Crystal	Symmetry	System	Method	Remark	Result
diffusion of the pair of substitutional S and a vacancy on Ni sites in bulk fluorite NiSi2	-	-	DFT (r2SCAN)	not checked against measurements; the defect's lowest form includes an antisite, and might come apart; a path might leave an antisite behind	energy barrier for migration 2.65 eV
Ta4N3	I4/mmm	migration of the zinc interstitial, vacancy-ordered rock-salt structure	RPBE on r2SCAN geometries	not checked against measurements; a lower path may be missing	in-plane migration barrier, (001) plane 3.86 eV; upper-bound activation energy for migration in three dimensions 4.33 eV; dissolution energy of Zn at the rate-limiting saddle point (reference: bulk zinc) 8.21 eV
ScAl	Pm-3m	vacancy-mediated bismuth diffusion, substitutional on the Al site, paired with V_Al	RPBE on r2SCAN geometries	not checked against measurements; the whole cell distorts, so it may depend on the cell's size; an upper bound; activation energies built on it missed their lab check	migration energy for three-dimensional diffusion 2.34 eV; highest saddle-point energy for solute jumps, relative to the most stable solute–vacancy pair 1.63 eV
diffusion of the interstitial N along the coincidence interface of Al-terminated θ-CuAl2(001) with TiN(001)	-	coincidence-site match of 1:4 surface cells, θ = 0°, TiN strain 0.3%, 0.3%	RPBE	the same calculation in r2SCAN missed its lab check; an idealized interface	migration barrier along [010] 1.63 eV; migration barrier along [-100] 1.63 eV; lowest-direction migration energy relative to bulk 0.14 eV; migration barrier in the easiest direction minus the bulk's, plus the segregation energy 0.18 eV
Ta2N	P-31m	vacancy-mediated antimony diffusion, substitutional on the Ta site, paired with V_Ta	DFT (r2SCAN)	not checked against measurements; activation energies built on it missed their lab check	in-plane migration barrier, (001) plane 4.38 eV; upper-bound activation energy for migration in three dimensions 4.57 eV; highest saddle-point energy for solute jumps, relative to the most stable solute–vacancy pair 4.13 eV
CoSi2	Fm-3m	migration of the vanadium interstitial	RPBE on r2SCAN geometries	not checked against measurements	migration energy for three-dimensional diffusion 3.07 eV; dissolution energy of V at the rate-limiting saddle point (reference: bulk vanadium) 2.26 eV
Zr	P63/mmc	Mn migration by the vacancy mechanism, on Zr's site, paired with a vacancy of Zr	PBEsol on r2SCAN geometries	not checked against measurements	in-plane migration barrier, (001) plane 0.90 eV; upper-bound activation energy for migration in three dimensions 0.95 eV; highest saddle-point energy for solute jumps, relative to the most stable solute–vacancy pair 0.90 eV; vacancy–solute binding energy, positive for attraction -0.01 eV
diffusion of the pair of substitutional Mg and a vacancy on Al sites in bulk θ-CuAl2	-	-	DFT (r2SCAN)	not checked against measurements	energy barrier for migration 1.03 eV
ZrB2	P6/mmm	vacancy-mediated potassium diffusion, substitutional on the Zr site, paired with V_Zr	DFT (r2SCAN)	not checked against measurements; activation energies built on it missed their lab check	in-plane migration barrier, (001) plane 4.96 eV; upper-bound activation energy for migration in three dimensions 8.14 eV; highest saddle-point energy for solute jumps, relative to the most stable solute–vacancy pair 1.72 eV
diffusion of the Si vacancy along the coincidence interface of C54 TiSi2(001) with N-terminated wurtzite AlN(000-1)	-	lattice-matched with 4:9 surface cells at a relative rotation of 0.1°, AlN lattice strained 2.5% and 1.9%, lattice parameters ordered a < b < c	RPBE	the same calculation in r2SCAN missed its lab check; an idealized interface	migration barrier along [110] 1.22 eV; in-plane diffusion barrier ⊥ [110] 1.22 eV; lowest-direction migration energy relative to bulk 0.81 eV; migration barrier in the easiest direction minus the bulk's, plus the segregation energy -1.05 eV
diffusion of the interstitial O along the coincidence interface of tetragonal MoSi2(110) with two sheets of graphene	-	cell matching 4:13, misorientation 13.9°, strain on graphene 2.1%/1.8%	RPBE+D4	the same calculation in r2SCAN missed its lab check; an idealized interface	migration barrier along [-111] 0.62 eV; in-plane diffusion barrier ⊥ [-111] 0.62 eV; lowest-direction migration energy relative to bulk -0.20 eV; migration barrier in the easiest direction minus the bulk's, plus the segregation energy -4.54 eV
TaC	Fm-3m	vacancy-mediated cadmium diffusion, substitutional on the Ta site, paired with V_Ta	PBEsol on r2SCAN geometries	not checked against measurements; an upper bound; activation energies built on it missed their lab check	migration energy for three-dimensional diffusion 5.36 eV; highest saddle-point energy for solute jumps, relative to the most stable solute–vacancy pair 1.30 eV